Computed values

wurtzite AlN (P63mc), -1% biaxial strain in the (10-10) plane / MACE-MPA-0 (machine-learned potential) / strain-induced change in total energy: 2.213 meV atom⁻¹ / average in-plane stress (tensile positive): -3.328 GPa
ordered W0.5Mo0.5 (Cmme), biaxial ε∥ = +0.75%, (001) plane / SevenNet-0 (machine-learned potential) / strain-induced change in total energy: 0.883 meV atom⁻¹ / average in-plane stress (tensile positive): 1.096 GPa
alpha-LiFeO2-type lithium indium oxide, biaxial ε∥ = +1.2%, (001) plane / PBEsol / strain-induced change in total energy: 1.998 meV atom⁻¹ / average in-plane stress (tensile positive): 2.556 GPa
Sc2InN3 (C2/m), -2.4% (001) biaxial strain, out-of-plane dimension fixed / LDA (remark: doubtful) / strain-induced change in total energy: 23.82 meV atom⁻¹
LaLuO3 (P3m1), +1.5% biaxial strain in the (0001) plane / r²SCAN+rVV10 / strain-induced change in total energy: 5.158 meV atom⁻¹ / average in-plane stress (tensile positive): 4.000 GPa
ordered Mg0.75Zn0.25O (Cmmm), biaxial ε∥ = -1.2%, (001) plane / AM05 / strain-induced change in total energy: 3.110 meV atom⁻¹ / average in-plane stress (tensile positive): -4.401 GPa
Al6P5As (P3m1), biaxial ε∥ = +1%, (0001) plane / LDA / strain-induced change in total energy: 2.391 meV atom⁻¹ / average in-plane stress (tensile positive): 1.857 GPa
AlB2N3 (Cmc2_1), biaxial ε∥ = +0.8%, (010) plane / PBE / strain-induced change in total energy: 1.509 meV atom⁻¹ / average in-plane stress (tensile positive): 4.257 GPa
ordered Mg0.4Zn0.6O (Imm2), biaxial ε∥ = +1.2%, (010) plane / rigid-ion Morse (force field) / strain-induced change in total energy: 2.249 meV atom⁻¹ / average in-plane stress (tensile positive): 2.551 GPa
ScInO3 (P63/mmc), +3% biaxial strain in the (10-10) plane, other dimensions held / CHGNet 0.3.0 (machine-learned potential) / strain-induced change in total energy: 22.41 meV atom⁻¹ / average in-plane stress (tensile positive): 8.207 GPa
NaLaTi2O6 (sodium lanthanum titanate) (Amm2), biaxial ε∥ = -2.4%, (010) plane / SevenNet-0+D3(BJ) (machine-learned potential) / strain-induced change in total energy: 14.17 meV atom⁻¹ / average in-plane stress (tensile positive): -8.411 GPa
Y2Sc3Al2N7 (R3m), biaxial ε∥ = -0.5%, (0001) plane / PBEsol / strain-induced change in total energy: 0.887 meV atom⁻¹ / average in-plane stress (tensile positive): -2.352 GPa
anatase hafnium dioxide, biaxial ε∥ = -1%, (001) plane / vdW-DF / strain-induced change in total energy: 2.003 meV atom⁻¹ / average in-plane stress (tensile positive): -2.542 GPa
ordered PtGe0.25Si0.75 (Pm), uniaxially strained by +1% along [010], zero transverse strain / PET-MAD-S 1.6 (machine-learned potential) / strain-induced change in total energy: 0.981 meV atom⁻¹ / tension-positive uniaxial stress: 1.986 GPa
Al2SeS (P-6m2), +2.25% biaxial strain in the (0001) plane, other dimensions held / revPBE+D3(BJ) / strain-induced change in total energy: 9.396 meV atom⁻¹ / average in-plane stress (tensile positive): 2.924 GPa
ZnO (F-43m), -1.5% uniaxial strain along [111] / PBEsol / strain-induced change in total energy: 1.449 meV atom⁻¹ / tension-positive uniaxial stress: -2.476 GPa
Ba2ZrTiO6 (Amm2), [010]–[100] shear strain: +1.12% / LDA / strain-induced change in total energy: 0.541 meV atom⁻¹ / τ: 1.134 GPa
GeScSbTe4 (R3m), biaxial ε∥ = +0.8%, (0001) plane / LDA / strain-induced change in total energy: 0.793 meV atom⁻¹ / average in-plane stress (tensile positive): 0.609 GPa
Na3AlCSe (Ima2), biaxial ε∥ = -2%, (001) plane / MACE-MPA-0 (machine-learned potential) / strain-induced change in total energy: 3.133 meV atom⁻¹ / average in-plane stress (tensile positive): -1.272 GPa
ordered Ga0.5Al0.5Sb (P-4m2), biaxial ε∥ = -3%, (001) plane / RPBE / strain-induced change in total energy: 14.70 meV atom⁻¹ / average in-plane stress (tensile positive): -2.545 GPa
Mg3CdN2I2 (Cmm2), +0.8% [010] uniaxial strain / PBEsol / strain-induced change in total energy: 0.443 meV atom⁻¹ / tension-positive uniaxial stress: 0.824 GPa
Hf4N3 (I4/mmm), +0.5% biaxial strain in the (001) plane / SevenNet-l3i5 (machine-learned potential) / strain-induced change in total energy: 0.853 meV atom⁻¹ / average in-plane stress (tensile positive): 2.028 GPa
benitoite-type barium zirconium silicate, -4.5% (0001) biaxial strain, out-of-plane dimension fixed / rigid-ion Morse (force field) / strain-induced change in total energy: 43.37 meV atom⁻¹ / average in-plane stress (tensile positive): -11.74 GPa
AlGaHfMoO8 (Cm), biaxial ε∥ = +2.4%, (010) plane / PBEsol / strain-induced change in total energy: 13.17 meV atom⁻¹ / average in-plane stress (tensile positive): 7.017 GPa